| Crystal | Space group | Case | Theory | V/N [A^3/atom] |
|---|---|---|---|---|
| FeMn6Ni7 | P4/mmm | - | PBE | 12.3 |
| hexagonal cesium magnesium chloride | P63/mmc | -3% (0001) biaxial strain | LDA | 23.7 |